Computed values

With hybrid DFT (HSE06), we obtain for vanadium (V, which isn't a vacancy) on In's site in bixbyite In2O3 [Ia-3] (charge +1, spin 1/2, on the In site with 6 O at a mean 2.19 Å, about C2 symmetry, nucleus: V with 6 O at 1.88 to 2.19 Å, part of the defect and with the most spin) (remark: transition-metal guests' couplings missed their lab check; the orbital term is left out, and may be large) a smallest-magnitude principal value of the ⁵¹V hyperfine tensor of 25.6 MHz, an A(⁵¹V) principal value (second largest in magnitude) of -63.0 MHz, an A(⁵¹V) principal value (largest in magnitude) of -343 MHz and a core part of the ⁵¹V Fermi-contact hyperfine constant A_FC of -256 MHz.

With hybrid DFT (HSE06), we obtain for a vanadium substitutional on Al in α-Al2O3 (charge +1, spin 1/2, about C1 symmetry, nucleus: V with 6 O at 1.80 to 2.00 Å, part of the defect and with the most spin) (remark: transition-metal guests' couplings missed their lab check; the orbital term is left out, and may be large) a smallest-magnitude principal value of the ⁵¹V hyperfine tensor of 6.14 MHz, an A(⁵¹V) principal value (second largest in magnitude) of -23.7 MHz, an A(⁵¹V) principal value (largest in magnitude) of -344 MHz and a core part of the ⁵¹V Fermi-contact hyperfine constant A_FC of -244 MHz.